## orthorhombic ScCeS<sub>3</sub> in No. 62, absolute temperature 600 K
DFT (r2SCAN) results
median mean free path of heat-carrying phonons: 8.9 nm
median v<sub>g</sub> of heat-carrying phonons: 2.4 km/s
median heat-carrier lifetime: 3.7 ps

## rhombohedral SnSe<sub>2</sub> in No. 166, absolute temperature 300 K
r2SCAN+rVV10 results
50% thermal conductivity accumulation frequency: 53 cm-1
90% thermal conductivity accumulation frequency: 119 cm-1